DFT results

compound	case	theory	remark	result
Y substituting for Hf at the 180° domain wall on (010) in ferroelectric orthorhombic (Pca2_1) Hf0.5Zr0.5O2	with the tetragonal pattern reversed and the polar layers in register, which is locally Pbca, cations ordered in planes that alternate along c, at +1% biaxial strain across the polar axis, charge -1, defect at (0, 0, 0) of the non-polar parent's cell, one defect per 53 Å² of wall, wall moving with oxygen crossing the cation plane	PBEsol on r²SCAN+rVV10 geometries	not checked against measurements; uncorrected for its images' field, which can attract the wall	easier-direction activation barrier for a domain-wall step across the defect 0.838 eV; activation energy for the domain wall to step through the defect (harder direction) 0.865 eV; highest overall energy barrier for domain-wall motion past the defect in the easier direction 0.838 eV; overall energy barrier for the domain wall to pass the defect, harder direction 0.865 eV
(Al_Hf, V_O) defect pair at the 180° domain wall parallel to (110) in the polar orthorhombic Pca2₁ phase of HfO2	with the tetragonal pattern reversed and the polar layers in register, charge +1, defect at (0, 0, 0) and (0.25, -0.25, 0.25) of the non-polar parent's cell, 3-fold O site, one defect per 73 Å² of wall, wall moving with oxygen crossing the cation plane	r²SCAN on r²SCAN+rVV10 geometries	not checked against measurements; depends on the cell's width; an upper bound; uncorrected for its images' field, which can attract the wall	easier-direction activation barrier for a domain-wall step across the defect 0.166 eV; activation energy for the domain wall to step through the defect (harder direction) 0.928 eV; highest overall energy barrier for domain-wall motion past the defect in the easier direction 1.100 eV; overall energy barrier for the domain wall to pass the defect, harder direction 1.102 eV
vacancy of Li at the 180° domain wall on (11-20) in R3c LiTaO3	Y-wall geometry, charge state -1, defect at (0.25, 0.25, 0.25) in the paraelectric parent's rhombohedral setting, one defect per 81 Å² of wall area	HSE06 on r²SCAN+rVV10 geometries	not checked against measurements; uncorrected for its images' field, which can attract the wall	easier-direction activation barrier for a domain-wall step across the defect 0.062 eV; activation energy for the domain wall to step through the defect (harder direction) 0.091 eV; highest overall energy barrier for domain-wall motion past the defect in the easier direction 0.156 eV; overall energy barrier for the domain wall to pass the defect, harder direction 0.158 eV
N substituting for O at the 180° domain wall on (010) in ferroelectric orthorhombic (Pca2_1) Hf0.5Zr0.5O2	with the tetragonal pattern reversed and the polar layers in register, which is locally Pbca, cations ordered in planes that alternate along c, at +1% biaxial strain across the polar axis, charge -1, defect at (0.25, 0.75, 0.25) of the non-polar parent's cell, 3-fold O site, one defect per 53 Å² of wall, wall moving with oxygen crossing the cation plane	LDA on r²SCAN+rVV10 geometries	not checked against measurements; uncorrected for its images' field, which can attract the wall	easier-direction activation barrier for a domain-wall step across the defect 0.770 eV; activation energy for the domain wall to step through the defect (harder direction) 0.820 eV; highest overall energy barrier for domain-wall motion past the defect in the easier direction 0.834 eV; overall energy barrier for the domain wall to pass the defect, harder direction 0.863 eV
magnesium substituting for aluminum at the 180-degree domain wall on (10-10) in wurtzite AlN	zigzag IDB*, -2% biaxial strain perpendicular to c, q = -1, 92 Å² of wall per defect, moving wall constrained to stay flat	r²SCAN on r²SCAN+rVV10 geometries	not checked against measurements; uncorrected for its images' field, which can attract the wall	easier-direction activation barrier for a domain-wall step across the defect 3.734 eV; activation energy for the domain wall to step through the defect (harder direction) 3.928 eV; highest overall energy barrier for domain-wall motion past the defect in the easier direction 3.925 eV; overall energy barrier for the domain wall to pass the defect, harder direction 3.939 eV
Y in place of Hf at the 180° domain wall on (100) in polar orthorhombic (Pca21) HfO2	with the tetragonal pattern kept and the polar layers in register, charge -1, defect at (0.5, 0, 0.5) of the non-polar parent's cell, one defect per 51 Å² of wall, wall moving with oxygen staying in its cation tetrahedron	r²SCAN on r²SCAN+rVV10 geometries	not checked against measurements; the fixed cell favours places midway through a step; depends on the cell's width; uncorrected for its images' field, which can attract the wall	easier-direction activation barrier for a domain-wall step across the defect 0.227 eV; activation energy for the domain wall to step through the defect (harder direction) 0.230 eV; highest overall energy barrier for domain-wall motion past the defect in the easier direction 0.361 eV; overall energy barrier for the domain wall to pass the defect, harder direction 0.364 eV
a vacancy of O at the 180° domain wall on (110) in polar orthorhombic (Pca21) Hf0.5Zr0.5O2	with the tetragonal pattern reversed and the polar layers in register, cations ordered in planes that alternate along c, charge 0, defect at (0.25, 0.25, 0.25) of the non-polar parent's cell, 4-fold O site, one defect per 74 Å² of wall, wall moving with oxygen crossing the cation plane	PBEsol on r²SCAN+rVV10 geometries	not checked against measurements; depends on the cell's width	easier-direction activation barrier for a domain-wall step across the defect 0.217 eV; activation energy for the domain wall to step through the defect (harder direction) 0.276 eV; highest overall energy barrier for domain-wall motion past the defect in the easier direction 0.306 eV; overall energy barrier for the domain wall to pass the defect, harder direction 0.339 eV; barrier to domain-wall motion in the defect-free reference, same wall area 0.256 eV
Zr in place of Hf at the 180° domain wall on (100) in polar orthorhombic (Pca21) HfO2	with the tetragonal pattern kept and the polar layers in register, charge 0, defect at (0.5, 0, 0.5) of the non-polar parent's cell, one defect per 51 Å² of wall, wall moving with oxygen staying in its cation tetrahedron	HSE06 on r²SCAN+rVV10 geometries	not checked against measurements; the fixed cell favours places midway through a step; depends on the cell's width	easier-direction activation barrier for a domain-wall step across the defect 0.310 eV; activation energy for the domain wall to step through the defect (harder direction) 0.310 eV; highest overall energy barrier for domain-wall motion past the defect in the easier direction 0.342 eV; overall energy barrier for the domain wall to pass the defect, harder direction 0.342 eV
Si substituting for Hf at the 180° domain wall on (010) in ferroelectric orthorhombic (Pca2_1) Hf0.5Zr0.5O2	with the tetragonal pattern kept and the polar layers in register, cations ordered in planes that alternate along c, at -2% biaxial strain across the polar axis, charge 0, defect at (0, 0, 0) of the non-polar parent's cell, one defect per 53 Å² of wall, wall moving with oxygen staying in its cation tetrahedron	r²SCAN+rVV10	not checked against measurements; the wall slides freely from some places; corrected for a drift in the clean cell's energy	easier-direction activation barrier for a domain-wall step across the defect 0.095 eV; activation energy for the domain wall to step through the defect (harder direction) 0.519 eV; highest overall energy barrier for domain-wall motion past the defect in the easier direction 0.919 eV; overall energy barrier for the domain wall to pass the defect, harder direction 0.922 eV
paired Sc_Al and V_N at the 180° DW on (21-30) in wz-AlN	kinked IDB*, kink spacing 2½ cells, migrating by kink motion, charge state +1, defect at fractional coordinates (0.333, 0.667, 0) and (0.333, 0.667, 0.5) of the nonpolar parent cell, one defect per 82 Å² of wall	r²SCAN on r²SCAN+rVV10 geometries	not checked against measurements; uncorrected for its images' field, which can attract the wall	easier-direction activation barrier for a domain-wall step across the defect 0.605 eV; activation energy for the domain wall to step through the defect (harder direction) 0.623 eV; highest overall energy barrier for domain-wall motion past the defect in the easier direction 1.241 eV; overall energy barrier for the domain wall to pass the defect, harder direction 1.581 eV
H substituting for O at the 180° domain wall on (010) in ferroelectric orthorhombic (Pca2_1) HfO2	3-coordinate O site, defect at (0.25, 0.75, 0.25) of the nonpolar prototype cell, charge state +1, one per 53 Å² of a wall that preserves the tetragonal pattern and polar-layer registry and moves with each O staying in its cation tetrahedron	HSE06 on r²SCAN+rVV10 geometries	not checked against measurements; uncorrected for its images' field, which can attract the wall	easier-direction activation barrier for a domain-wall step across the defect 0.136 eV; activation energy for the domain wall to step through the defect (harder direction) 0.136 eV; highest overall energy barrier for domain-wall motion past the defect in the easier direction 0.300 eV; overall energy barrier for the domain wall to pass the defect, harder direction 0.306 eV
tantalum on the niobium sublattice at the 180-degree (11-20) domain wall in R3c-phase LiNbO3	Y-wall geometry, charge state 0, defect at (0, 0, 0) in the paraelectric parent's rhombohedral setting, one defect per 82 Å² of wall area	r²SCAN on r²SCAN+rVV10 geometries	not checked against measurements	easier-direction activation barrier for a domain-wall step across the defect 0.178 eV; activation energy for the domain wall to step through the defect (harder direction) 0.179 eV; highest overall energy barrier for domain-wall motion past the defect in the easier direction 0.256 eV; overall energy barrier for the domain wall to pass the defect, harder direction 0.256 eV; barrier to domain-wall motion in the defect-free reference, same wall area 0.214 eV